Simulation summary

Compound & Symmetry & Theory & V/N [Å³/atom] \\
\hline
BaAcTl$_{2}$ & P4/mmm & DFT (r2SCAN) & 37 \\